We ran PET-OMat-S (machine-learned potential) on InGaNSb (P3m1) and found that its lowest optical phonon at the zone centre (negative if imaginary) is 51.34 cm⁻¹.
When IrSi₂Ti (Pmn2₁) is calculated with PET-MAD-S 1.6 (machine-learned potential), the lowest optical phonon at the zone centre (negative if imaginary) is 32.27 cm⁻¹.